transition-state theory on rev-vdW-DF2//r2SCAN+rVV10 predicts that the etch step (*Ge)(*GeH)(*Si)SiH + HF(g) → (*Ge)(*GeH)(*Si)SiF + H2(g) (HF replacing H) on Si$_{0.5}$Ge$_{0.5}$(100)-(2×1), with one H on each dimer atom (at a site where one Si atom starts bonded to H at 1.49, Si at 2.36, Ge at 2.40, Ge at 2.45 Å, 1.22 nm² cell) (remark: r2SCAN+rVV10 missed its lab check on barriers; one random arrangement of the alloy) has a log10(rate/s⁻¹) per free site, from the gas at 1 Torr and 25 °C of -13.2, a log10(rate/s⁻¹) per free site, from the gas at 1 Torr and 250 °C of -6.1, a log10(rate/s⁻¹) per free site, from the gas at 1 Torr and 600 °C of -2.2, a lg(k/s⁻¹) at 25 °C, reactant already adsorbed of -6.9 and a lg(k/s⁻¹) at 250 °C, reactant already adsorbed of 1.2.
transition-state theory on ωB97M-V//r2SCAN+rVV10 predicts that the etch step (*Si)3SiF + HF(g) → (*Si)2SiF2 + *SiH (HF breaking the Si-Si back bond) on Si(111) with one F on each top Si atom (1.15 nm² cell) (remark: r2SCAN+rVV10 missed its lab check on barriers) has a log10(rate/s⁻¹) per free site, from the gas at 1 Torr and 25 °C of -23.4, a log10(rate/s⁻¹) per free site, from the gas at 1 Torr and 250 °C of -12.1, a log10(rate/s⁻¹) per free site, from the gas at 1 Torr and 600 °C of -6.0 and a lg(k/s⁻¹) at 25 °C, reactant already adsorbed of -15.7.
transition-state theory on HSE06-D3(BJ)//r2SCAN+rVV10 with a ωB97M-V cluster correction predicts that the etch step (*Ge)2(*GeH)GeF + HF(g) → (*Ge)(*GeH)GeF2 + *GeH (HF breaking the Ge-Ge back bond) on Ge(100)(2×1) with two H atoms per dimer (one on each Ge) (1.28 nm² cell) (remark: r2SCAN+rVV10 missed its lab check on barriers) has a log10(r/s⁻¹) for barrier crossing per vacant site from the gas at 1 Torr and 25 °C of -20.0, a log10(r/s⁻¹) for barrier crossing per vacant site from the gas at 1 Torr and 250 °C of -10.2, a log10(r/s⁻¹) for barrier crossing per vacant site from the gas at 1 Torr and 600 °C of -4.9, a log10 of the rate constant in s⁻¹ for passage from the adsorbed state through the TS at 25 °C of -18.2, a log10 of the rate constant in s⁻¹ for passage from the adsorbed state through the TS at 250 °C of -5.1 and a log10 of the rate constant in s⁻¹ for passage from the adsorbed state through the TS at 600 °C of 1.8.
transition-state theory on RPBE//r2SCAN+rVV10 gives the reaction O-Hf(C5H5)(NMe2)2* + H2O → O-Hf(C5H5)(NMe2)(OH)* + HNMe2 (co-reactant's ligand exchange; following O-H* + HfCp(NMe2)3 → O-Hf(C5H5)(NMe2)2* + HNMe2; the grafted Hf is bonded to two O of the surface) on hydroxylated monoclinic HfO2(-111), with 2.3 terminal OH and 2.3 bridging OH per nm² (1.31 nm² cell) (remark: r2SCAN+rVV10 missed its lab check on barriers; a higher saddle may lie on the way; the barrier may be largely the molecule's release from another site) a log10(rate/s⁻¹) per free site from the gas at 1 Torr, 300 °C of -10.5, a log10(rate/s⁻¹) per free site from the gas at 1 Torr, 400 °C of -8.7, a common logarithm of the rate constant in s⁻¹ for the adsorbed reactant to cross the barrier at 100 °C of -12.6, a common logarithm of the rate constant in s⁻¹ for the adsorbed reactant to cross the barrier at 200 °C of -7.3, a common logarithm of the rate constant in s⁻¹ for the adsorbed reactant to cross the barrier at 300 °C of -3.8 and a common logarithm of the rate constant in s⁻¹ for the adsorbed reactant to cross the barrier at 400 °C of -1.4.
transition-state theory on ωB97M-V//r2SCAN+rVV10 predicts that the reaction SiCl2(g) + H* → SiHCl2* (insertion in a surface bond) at a surface Si atom on Si(001)-(2×1):H with a single C atom directly beneath the reaction site (2.36 nm² cell) (remark: not checked against measurements) has a log10(rate/s⁻¹) per free site from the gas at 1 Torr, 400 °C of -0.2, a log10(rate/s⁻¹) per free site from the gas at 1 Torr, 600 °C of 0.1, a log10(rate/s⁻¹) per free site from the gas at 1 Torr, 800 °C of 0.4, a log10(rate/s⁻¹) per free site from the gas at 1 Torr, 1000 °C of 0.7, a common logarithm of the rate constant in s⁻¹ for the adsorbed reactant to cross the barrier at 400 °C of 8.0 and a common logarithm of the rate constant in s⁻¹ for the adsorbed reactant to cross the barrier at 600 °C of 9.0.
transition-state theory on ωB97M-V//r2SCAN+rVV10 gives the ligand transfer F* + SiCl4 → Cl* + SiFCl3, which hands Cl to a top Ga atom (originally bonded to 5 F) on GaF$_{3}$(01-12), fivefold site (2.01 nm² cell) (remark: r2SCAN+rVV10 missed its lab check on barriers) a log10(rate/s⁻¹) per free site, from the gas at 1 Torr and 150 °C of 3.7, a log10(rate/s⁻¹) per free site, from the gas at 1 Torr and 250 °C of 3.0, a log10(rate/s⁻¹) per free site, from the gas at 1 Torr and 350 °C of 2.6, a lg(k/s⁻¹) at 150 °C, reactant already adsorbed of 7.7, a lg(k/s⁻¹) at 250 °C, reactant already adsorbed of 8.5 and a lg(k/s⁻¹) at 350 °C, reactant already adsorbed of 9.0.
transition-state theory on RPBE//r2SCAN+rVV10 predicts that the reaction W(CO)6 → W(CO)5* + CO (neutral ligand's displacement) on α-cristobalite SiO$_{2}$(101) with 4.9 single Si-OH groups per nm² (1.63 nm² cell) (remark: not checked against measurements) has a log10(rate/s⁻¹) per free site from the gas at 1 Torr, 100 °C of -22.9, a log10(rate/s⁻¹) per free site from the gas at 1 Torr, 200 °C of -17.9, a log10(rate/s⁻¹) per free site from the gas at 1 Torr, 300 °C of -14.6 and a log10(rate/s⁻¹) per free site from the gas at 1 Torr, 400 °C of -12.2.
transition-state theory on r2SCAN+rVV10 predicts that the etch step HF(g) → F (on 1 Mo) + H (on 2 Mo) (HF splitting its H-F bond, starting over Mo and S) on monolayer MoS2, with one top S in 16 missing (1.40 nm² cell) (remark: not checked against measurements) has a log10(r/s⁻¹) for barrier crossing per vacant site from the gas at 1 Torr and 25 °C of -0.2, a log10(r/s⁻¹) for barrier crossing per vacant site from the gas at 1 Torr and 250 °C of 1.0, a log10(r/s⁻¹) for barrier crossing per vacant site from the gas at 1 Torr and 600 °C of 1.8, a log10 of the rate constant in s⁻¹ for passage from the adsorbed state through the TS at 25 °C of 4.8 and a log10 of the rate constant in s⁻¹ for passage from the adsorbed state through the TS at 250 °C of 7.4.
transition-state theory on r2SCAN+rVV10 gives the reaction SiH4(g) + H* → SiH3* + H2(g) (exchange with a surface group; the molecule's H atom bonds to the surface group's H atom, and the rest of the molecule stays on the surface) at a surface P atom on H-covered InP(001), 2×2 reconstructed (one H on each dimer, 1.39 nm² cell) (remark: not checked against measurements) a log10(rate/s⁻¹) per free site from the gas at 1 Torr, 400 °C of -6.4, a log10(rate/s⁻¹) per free site from the gas at 1 Torr, 550 °C of -4.6, a log10(rate/s⁻¹) per free site from the gas at 1 Torr, 700 °C of -3.4, a common logarithm of the rate constant in s⁻¹ for the adsorbed reactant to cross the barrier at 400 °C of 0.6, a common logarithm of the rate constant in s⁻¹ for the adsorbed reactant to cross the barrier at 550 °C of 2.5 and a common logarithm of the rate constant in s⁻¹ for the adsorbed reactant to cross the barrier at 700 °C of 3.9.
transition-state theory on r2SCAN+rVV10 gives the reaction N-AlCl2* + NH3 → N-AlCl(NH2)* + HCl (co-reactant's ligand exchange; following N-H* + AlCl3 → N-AlCl2* + HCl; the grafted Al is bonded to one N and two NH2 of the surface) on AlN(10-10), with one NH2 on each top Al and one H on each top N (0.93 nm² cell) (remark: this method missed its lab check on barriers; a higher saddle may lie on the way; the products lie above the transition state) a log10(rate/s⁻¹) per free site from the gas at 1 Torr, 100 °C of -4.4, a log10(rate/s⁻¹) per free site from the gas at 1 Torr, 200 °C of -3.1, a log10(rate/s⁻¹) per free site from the gas at 1 Torr, 300 °C of -2.3, a log10(rate/s⁻¹) per free site from the gas at 1 Torr, 400 °C of -1.7, a common logarithm of the rate constant in s⁻¹ for the adsorbed reactant to cross the barrier at 100 °C of -0.1 and a common logarithm of the rate constant in s⁻¹ for the adsorbed reactant to cross the barrier at 200 °C of 2.4.
transition-state theory on rev-vdW-DF2//r2SCAN+rVV10 predicts that the reaction PH3(g) → PH2* + H* (dissociative adsorption; PH2 goes to the Si atom and H to the Sn atom) at the two atoms of one dimer (bare Si and bare Sn) on clean Si(001) 2×1 (2.36 nm² cell) (remark: r2SCAN+rVV10 missed its lab check on barriers) has a log10(rate/s⁻¹) per free site from the gas at 1 Torr, 400 °C of 2.8, a log10(rate/s⁻¹) per free site from the gas at 1 Torr, 600 °C of 2.7, a log10(rate/s⁻¹) per free site from the gas at 1 Torr, 800 °C of 2.7, a log10(rate/s⁻¹) per free site from the gas at 1 Torr, 1000 °C of 2.7, a common logarithm of the rate constant in s⁻¹ for the adsorbed reactant to cross the barrier at 400 °C of 4.8 and a common logarithm of the rate constant in s⁻¹ for the adsorbed reactant to cross the barrier at 600 °C of 6.6.
transition-state theory on rev-vdW-DF2//r2SCAN+rVV10 gives the etch step (*N)ZrF3 + HF(g) → *NH + ZrF4(g) (HF breaking the last Zr-N back bond; once the site has reacted with 2 HF; Zr in place of the reacting Si atom; the site also has a dative bond to *NH2) on β-Si$_{3}$N$_{4}$(0001) with a mixed termination of 6.0 NH$_{2}$ nm⁻² and 6.0 NH nm⁻² (1.50 nm² cell) (remark: r2SCAN+rVV10 missed its lab check on barriers; the products lie above the transition state) a log10(r/s⁻¹) for barrier crossing per vacant site from the gas at 1 Torr and 250 °C of -0.3 and a log10(r/s⁻¹) for barrier crossing per vacant site from the gas at 1 Torr and 600 °C of 0.8.
transition-state theory on r2SCAN+rVV10 gives the ligand transfer F* + Al(CH3)3 → CH3* + AlF(CH3)2, which hands CH3 to a top Y atom (originally bonded to 8 F) on YF3(010) (1.66 nm² cell) (remark: this method missed its lab check on barriers; a higher saddle may lie on the way; a lower path may exist; the products lie above the transition state; the saddle may be that of another motion) a log10(rate/s⁻¹) per free site, from the gas at 1 Torr and 250 °C of -0.3, a log10(rate/s⁻¹) per free site, from the gas at 1 Torr and 350 °C of -0.2, a lg(k/s⁻¹) at 150 °C, reactant already adsorbed of -1.2, a lg(k/s⁻¹) at 250 °C, reactant already adsorbed of 1.5 and a lg(k/s⁻¹) at 350 °C, reactant already adsorbed of 3.4.
transition-state theory on RPBE//r2SCAN+rVV10 gives the reaction SiCl2(g) + H* → SiHCl2* (insertion in a surface bond) at a surface Sn atom next to Ge on Ge(001) surface with a 2×1 surface unit cell and H termination (2.56 nm² cell) (remark: not checked against measurements) a log10(rate/s⁻¹) per free site from the gas at 1 Torr, 300 °C of -2.5, a log10(rate/s⁻¹) per free site from the gas at 1 Torr, 400 °C of -1.9 and a log10(rate/s⁻¹) per free site from the gas at 1 Torr, 500 °C of -1.5.
transition-state theory on r2SCAN+rVV10 predicts that the ligand transfer F* + SnCl4 → Cl* + SnFCl3, which hands Cl to a top Zn atom (originally bonded to 4 F and 1 O) on fluorinated wurtzite ZnO (10-10) surface with an F coverage of 11.9 nm⁻² (1.34 nm² cell) (remark: this method missed its lab check on barriers; a higher saddle may lie on the way; much of the barrier may be the way back from a partly reacted state; the products lie above the transition state; the surface is metastable, as it has a lower form) has a log10(rate/s⁻¹) per free site, from the gas at 1 Torr and 250 °C of 4.4, a log10(rate/s⁻¹) per free site, from the gas at 1 Torr and 350 °C of 3.8, a lg(k/s⁻¹) at 150 °C, reactant already adsorbed of 5.5, a lg(k/s⁻¹) at 250 °C, reactant already adsorbed of 6.8 and a lg(k/s⁻¹) at 350 °C, reactant already adsorbed of 7.7.
transition-state theory on RPBE//r2SCAN+rVV10 gives the reaction In(CH3)3(g) + H* → In(CH3)2* + CH4(g) (exchange with a surface group; the molecule's C atom bonds to the surface group's H atom, and the rest of the molecule stays on the surface) at a surface Ga atom on GaN (0001) face covered with adsorbed hydrogen (H on three top atoms in four, 1.05 nm² cell) (remark: not checked against measurements; other bonds change too) a log10(rate/s⁻¹) per free site from the gas at 1 Torr, 700 °C of -9.5, a log10(rate/s⁻¹) per free site from the gas at 1 Torr, 900 °C of -7.8 and a log10(rate/s⁻¹) per free site from the gas at 1 Torr, 1100 °C of -6.6.